Simulation summary

MgRh2Bi4 (space group #166) by r2SCAN+rVV10 -> resistivity times mean free path along worst axis 35.3 ×10⁻¹⁶ Ω m²
Y4Pd3Si (space group Pmm2) by r2SCAN -> resistivity times mean free path along worst axis 49.5 ×10⁻¹⁶ Ω m²
BaRhBiSb (space group Cmcm) by r2SCAN+rVV10 -> resistivity times mean free path along worst axis 40.5 ×10⁻¹⁶ Ω m²
HfRhGa4 (space group #63) by r2SCAN -> resistivity times mean free path along worst axis 30.3 ×10⁻¹⁶ Ω m²
Ca2Pd2Pt (space group #15) by r2SCAN -> resistivity times mean free path along worst axis 37.9 ×10⁻¹⁶ Ω m²
ScCu2In (space group #194) by r2SCAN -> resistivity times mean free path along worst axis 16.1 ×10⁻¹⁶ Ω m²
SrMg3Ga2 (space group #12) by r2SCAN -> resistivity times mean free path along worst axis 37.8 ×10⁻¹⁶ Ω m²
Pd7PtCu4 (space group P-1) by r2SCAN -> resistivity times mean free path along worst axis 12.7 ×10⁻¹⁶ Ω m²